InAl2P2N in I-4m2
functional: DFT-PBEsol
density: 3.842 g/cm³
mean distance to the nearest neighbour: 2.201 Å
lattice constant a: 3.746 Å
lattice constant c: 15.08 Å
mean distance from the N site to its 4 nearest neighbours: 2.027 Å

LiAu2Al in Fm-3m
functional: DFT-PBEsol
density: 11.92 g/cm³
mean distance to the nearest neighbour: 2.685 Å
lattice constant a: 6.201 Å
mean distance from the Au site to its 8 nearest neighbours: 2.685 Å

Cs2AgYCl6 in Fm-3m
functional: DFT-r2SCAN
density: 3.652 g/cm³
mean distance to the nearest neighbour: 2.869 Å
lattice constant a: 10.71 Å
mean distance from the Y site to its 6 nearest neighbours: 2.627 Å
lab value: a = 10.693 Å (elpasolite (cubic K2NaAlF6 type), powder X-ray diffraction)

LuHgSn in F-43m
functional: DFT-PBEsol
density: 10.53 g/cm³
mean distance to the nearest neighbour: 2.936 Å
lattice constant a: 6.780 Å
mean distance from the Hg site to its 8 nearest neighbours: 2.936 Å

V3S2 in R32
functional: DFT-PBEsol
density: 5.206 g/cm³
mean distance to the nearest neighbour: 2.261 Å
lattice constant a: 5.102 Å
lattice constant c: 9.210 Å
mean distance from the V site to its 8 nearest neighbours: 2.613 Å

CaCu5 in P6/mmm
functional: DFT-PBEsol
density: 6.806 g/cm³
mean distance to the nearest neighbour: 2.539 Å
lattice constant a: 5.029 Å
lattice constant c: 3.986 Å
mean distance from the Ca site to its 18 nearest neighbours: 3.107 Å
lab value: a = 5.09 Å (hP6)

CaF2-type PtGa2
functional: DFT-PBEsol
density: 10.70 g/cm³
mean distance to the nearest neighbour: 2.564 Å
lattice constant a: 5.922 Å
mean distance from the Pt site to its 8 nearest neighbours: 2.564 Å
lab value: a = 5.923 Å (cubic)

OsP2 in Immm
functional: DFT-r2SCAN
density: 9.229 g/cm³
mean distance to the nearest neighbour: 2.443 Å
lattice constant a: 3.919 Å
lattice constant b: 4.100 Å
lattice constant c: 5.647 Å
mean distance from the P site to its 3 nearest neighbours: 2.449 Å
lab value: OsP2 (Pnnm): density 9.531 g/cm³ (300 K)

WIr2Ti in P4/mmm
functional: DFT-PBEsol
density: 17.41 g/cm³
mean distance to the nearest neighbour: 2.726 Å
lattice constant a: 2.799 Å
lattice constant c: 7.500 Å
mean distance from the Ti site to its 12 nearest neighbours: 2.751 Å

BaPb3Se4 in Pm-3m
functional: DFT-PBEsol
density: 7.389 g/cm³
mean distance to the nearest neighbour: 3.114 Å
lattice constant a: 6.228 Å
mean distance from Ba to its 6 nearest neighbours: 3.114 Å
mean distance from Pb to its 6 nearest neighbours: 3.114 Å

TiMo5Pt2 in P-4m2
functional: DFT-r2SCAN
density: 12.27 g/cm³
mean distance to the nearest neighbour: 2.541 Å
lattice constant a: 4.984 Å
lattice constant c: 5.001 Å
mean distance from the Ti site to its 14 nearest neighbours: 2.899 Å

Be2SeS in P-4m2, 3 + 3 superlattice
functional: DFT-PBEsol
density: 3.453 g/cm³
mean distance to the nearest neighbour: 2.153 Å
lattice constant a: 3.530 Å
lattice constant c: 14.94 Å
mean distance from Se to its 4 nearest neighbours: 2.200 Å
mean distance from S to its 4 nearest neighbours: 2.121 Å

cuprite cuprous oxide, +0.5% uniaxial strain along [001]
functional: DFT-PBEsol
density: 6.268 g/cm³
mean distance to the nearest neighbour: 1.833 Å
shortest distance from O to its first shell of neighbours: 1.833 Å
longest distance from O to its first shell of neighbours: 1.833 Å
mean transverse strain: -0.234 %
lab value: unstrained Cu2O (Pn-3m): density 6 g/cm³ (293 to 298 K)

IrAsSe in P2_13
functional: DFT-PBEsol
density: 10.95 g/cm³
mean distance to the nearest neighbour: 2.453 Å
lattice constant a: 5.944 Å
mean distance from the Ir site to its 6 nearest neighbours: 2.476 Å
lab value: IrAsSe (pyrite-type derivative): density 10.97 g/cm³ (298 K, X-ray density)

GaScIn2N4 in R3m
functional: DFT-PBEsol
density: 7.267 g/cm³
mean distance to the nearest neighbour: 2.236 Å
lattice constant a: 3.198 Å
lattice constant c: 30.99 Å
mean distance from the Ga site to its 6 nearest neighbours: 2.183 Å

Cu3Au-type Pt3In, -1% biaxial strain in the (001) plane
functional: DFT-PBEsol
density: 18.41 g/cm³
mean distance to the nearest neighbour: 2.795 Å
shortest distance from In to its first shell of neighbours: 2.795 Å
longest distance from In to its first shell of neighbours: 2.827 Å
strain normal to the (001) plane: 1.229 %
lab value: unstrained Pt3In (yixunite, Pm-3m): density 18.33 g/cm³

AlBN2 in Cm
functional: DFT-PBEsol
density: 3.372 g/cm³
mean distance to the nearest neighbour: 1.662 Å
lattice constant a: 10.43 Å
lattice constant b: 2.821 Å
lattice constant c: 4.975 Å
β of the conventional cell: 117.7 °

L12 Au3Ag
functional: DFT-PBEsol
density: 17.18 g/cm³
mean distance to the nearest neighbour: 2.880 Å
lattice constant a: 4.073 Å
mean distance from the Ag site to its 12 nearest neighbours: 2.880 Å

c-boron nitride, +3% uniaxial strain along [110]
functional: DFT-PBEsol
density: 3.432 g/cm³
mean distance to the nearest neighbour: 1.560 Å
shortest distance from B to its first shell of neighbours: 1.560 Å
longest distance from B to its first shell of neighbours: 1.589 Å
mean transverse strain: -0.332 %
lab value: unstrained BN (cubic (β), F-43m): density 3480 kg/m³

CSi3 in Fmm2
functional: DFT-PBEsol
density: 2.623 g/cm³
mean distance to the nearest neighbour: 1.920 Å
lattice constant a: 3.256 Å
lattice constant b: 8.938 Å
lattice constant c: 8.378 Å
mean distance from the C site to its 4 nearest neighbours: 1.920 Å

CaMg2P2 in P-3m1
functional: DFT-PBEsol
density: 2.365 g/cm³
mean distance to the nearest neighbour: 2.642 Å
lattice constant a: 4.216 Å
lattice constant c: 6.870 Å
mean distance from the Mg site to its 4 nearest neighbours: 2.581 Å

kotulskite (PdTe) in P63/mmc
functional: DFT-PBEsol
density: 9.235 g/cm³
mean distance to the nearest neighbour: 2.782 Å
lattice constant a: 4.158 Å
lattice constant c: 5.621 Å
mean distance from the Pd site to its 6 nearest neighbours: 2.782 Å
lab value: density 9.18 g/cm³ (kotulskite, nickeline type), a = 4.152, c = 5.67 Å (NiAs type)

cubic potassium tantalate, +1.5% biaxial strain in the (001) plane
functional: DFT-PBEsol
density: 6.835 g/cm³
mean distance to the nearest neighbour: 2.171 Å
shortest distance from Ta to its first shell of neighbours: 1.985 Å
longest distance from Ta to its first shell of neighbours: 2.025 Å
strain normal to the (001) plane: -0.494 %
lab value: unstrained KTaO3 (cubic perovskite, Pm-3m): density 7.012 g/cm³

rocksalt barium sulfide in Fm-3m
functional: DFT-PBEsol
density: 4.410 g/cm³
mean distance to the nearest neighbour: 3.171 Å
lattice constant a: 6.343 Å
mean distance from the Ba site to its 6 nearest neighbours: 3.171 Å
lab value: density 4.25 g/cm³, a = 6.363 Å (cubic)